- Li2GeSe2Te (Imm2): DFT (PBEsol) (remark: doubtful) static dielectric constant 9.2